compound; symmetry; case; method; result
NbW2MoS8; #156; biaxially strained by -1% in the (0001) plane; GFN1-xTB (tight binding); volume 17 Å³/atom
GeSi3; #160; under 2 GPa; DFT (PBEsol); "lattice constant a 3.860 Å; lattice constant c 18.90 Å; density 3.205 g/cm³; mean distance to the nearest neighbour 2.349 Å; shortest distance from Si to its first shell of neighbours 2.335 Å; longest distance from Si to its first shell of neighbours 2.391 Å"